CuAl2 (I4/mcm), Au on Al's site by r²SCAN → Bader charge of Au -1.37 e, magnetic moment of Au 0.0 μB, relaxation volume 1.3 Å³, shortest Au-Al distance 2.60 Å, shortest Au-Cu distance 2.69 Å
one Au atom on free-standing graphene with a single C vacancy, at 4% biaxial tension, where it lands by r2SCAN+rVV10 → Bader charge of Au 0.33 e, Hirshfeld moment of Au 0.35 μB, net spin moment 1 μB, shortest Au-C distance 1.99 Å
MoSi<sub>2</sub> (No. 139), Si-site Au by r²SCAN → Bader charge of Au -0.99 e, magnetic moment of Au 0.0 μB, relaxation volume 7.6 Å³, shortest Au-Si distance 2.57 Å, shortest Au-Mo distance 2.69 Å
one Au atom on free-standing monolayer 1H-WSe2 with two neighbouring Se vacancies in the upper face, where it lands from above by r2SCAN+rVV10 → Bader charge of Au -0.35 e, Hirshfeld moment of Au 0.07 μB, net spin moment 1 μB, shortest Au-W distance 2.69 Å
TiC (No. 225), Ti-site Au by r²SCAN → Bader charge of Au 0.46 e, magnetic moment of Au 0.0 μB, relaxation volume 3.2 Å³, shortest Au-C distance 2.21 Å
Al<sub>3</sub>Sc (No. 221), vacancy-assisted Au migration, substituting for Al, as a complex with a vacant Al site by r²SCAN → Bader charge of Au (at the transition state) -2.14 e, magnetic moment of Au (at the transition state) 0.0 μB, relaxation volume (at the transition state) 5.0 Å³, shortest Au-Al distance (at the transition state) 2.47 Å, shortest Au-Sc distance (at the transition state) 2.87 Å
one Au atom on free-standing monolayer 1H-MoS<sub>2</sub> with one S vacancy in the top face, under 2% biaxial tensile strain, landing site when arriving from above by r2SCAN+rVV10 → Bader charge of Au -0.24 e, Hirshfeld moment of Au 0.10 μB, net spin moment 1 μB, shortest Au-Mo distance 2.70 Å
HfZrO4 (Pc), Au on Hf's site, polar orthorhombic phase, Hf and Zr in alternate (001) planes, charge +1, atom: Au with 6 O at 2.00 to 2.09 Å, part of the defect by r²SCAN → Bader charge of Au (ground state) 1.59 e